DFT results

Cu in Fm3̄m, #225, solute element Au at the (111)-oriented free surface, (332) vicinal, no reconstruction, step B (close-packed, triangular microfacet), 11.7 Å terraces, 1 Au/7.6 Å of step / DFT-PBEsol (remark: the same calculation in r2SCAN+rVV10 missed its lab check; the binding is too near zero to tell its sign) / energetic preference for the best step site over the best terrace site (positive for accumulation at steps): 0.03 eV / step energy change Δβ per unit length (Au moved from terrace to step): -4 meV/Å / base-10 logarithm of the occupation of the most favourable step site relative to the most favourable terrace site (dilute Boltzmann approximation, 25 °C): 0.6 / base-10 logarithm of the occupation of the most favourable step site relative to the most favourable terrace site (dilute Boltzmann approximation, 200 °C): 0.4 / base-10 logarithm of the occupation of the most favourable step site relative to the most favourable terrace site (dilute Boltzmann approximation, 400 °C): 0.2
Rh in Fm-3m, adsorbed atomic C on the (111) surface, unreconstructed, with the B step (close-packed, with a triangular microfacet), on the vicinal (332) surface with terraces 12.3 Å wide, one C per 8.0 Å of step / r²SCAN+rVV10 on rescaled PBEsol geometries (remark: this method missed its lab check; run without spin, though the metal is nearly magnetic) / energetic preference for the best step site over the best terrace site (positive for accumulation at steps): 0.30 eV / step energy change Δβ per unit length (C moved from terrace to step): -37 meV/Å / base-10 logarithm of the occupation of the most favourable step site relative to the most favourable terrace site (dilute Boltzmann approximation, 25 °C): 5.0 / base-10 logarithm of the occupation of the most favourable step site relative to the most favourable terrace site (dilute Boltzmann approximation, 200 °C): 3.1 / base-10 logarithm of the occupation of the most favourable step site relative to the most favourable terrace site (dilute Boltzmann approximation, 400 °C): 2.2
Ru in P6₃/mmc, #194, atomic Br adsorbate on the (0001)-oriented surface, (011̄9) vicinal surface, no reconstruction, A/B step alternation, avg. terrace width 10.5 Å, B step (close-packed edge, triangular microfacet), 1 Br per 8.1 Å of step length / r²SCAN+rVV10 on rescaled PBEsol geometries (remark: this method missed its lab check) / energetic preference for the best step site over the best terrace site (positive for accumulation at steps): 0.20 eV / step energy change Δβ per unit length (Br moved from terrace to step): -25 meV/Å / base-10 logarithm of the occupation of the most favourable step site relative to the most favourable terrace site (dilute Boltzmann approximation, 25 °C): 3.4 / base-10 logarithm of the occupation of the most favourable step site relative to the most favourable terrace site (dilute Boltzmann approximation, 200 °C): 2.2 / base-10 logarithm of the occupation of the most favourable step site relative to the most favourable terrace site (dilute Boltzmann approximation, 400 °C): 1.5